Computed values

cubic WO$_3$, -4.5% [001] uniaxial strain / PBEsol / density 7.253 g/cm³ / mean distance to the nearest neighbour 1.864 Å / shortest distance from W to its first shell of neighbours 1.818 Å / longest distance from W to its first shell of neighbours 1.910 Å / mean transverse strain 0.324 %; vs lab value: unstrained WO3 (P21/c): density = 7.16 g/cm³ (specific gravity)
HfSnSSe$_3$ (P3m1, trigonal), under biaxial strain of +1% in the (0001) plane / PBE+D3(BJ) / mean electron mass 0.39 m_e
La$_2$AuZn (P4/mmm, tetragonal) / PBE / volume 26.9 Å³/atom
Ir4Ni4Ge3Si5 (Pm), +5.4% shear strain between [100] and [001] / PBEsol / calculated band gap 0.00 eV